Sc3InSe6 in R3 was studied in rSCAN (remark: doubtful: it includes the strain energy of another functional's geometry), where its E<sub>form</sub> equals -1.60 eV per atom. Within MGGAC, Zr<sub>2</sub>V<sub>3</sub>W in R-3m, rhombohedral is found to have a N(E) within ~0.4 eV of E<sub>F</sub> of 1.396 states/eV per atom.